{"formula": "Ir_Nb substitutional defect in amorphous NbN", "case": "mean over sites", "xc": "PBEsol on r2SCAN geometries", "remark": "not checked against measurements; a learned potential made the glass; some hops end in hardly any well; some hops don't start from their lowest state; sites were chosen for an easy hop of the host's atom", "barrier to hop into a neighbouring Nb vacancy [eV]": 1.09}